- α-cristobalite SiO2(101) with 4.9 single silanols per nm², reaction Mg-O-H* + SiCl4 → Mg-O-SiCl3* + HCl (next cycle's ligand exchange; following O-H* + MgCp2 → O-Mg(C5H5)* + CpH and then O-Mg(C5H5)* + H2O → O-Mg(OH)* + CpH; the grafted Mg is bonded to two O and one OH of the surface), 1.63 nm² cell: HSE06-D3(BJ)//r2SCAN+rVV10 (remark: not checked against measurements; the starting surface has a lower form) adsorption energy prior to reaction (negative values indicate binding) -1.49 eV, final-state energy with the by-product desorbed, referenced to the isolated reactants -0.78 eV, overall reaction energy at the most favourable site found (isolated reactants → isolated products) -1.04 eV, ΔE (separated reactants → adsorbed products, before desorption) -1.25 eV, E_des of the gas-phase product 0.47 eV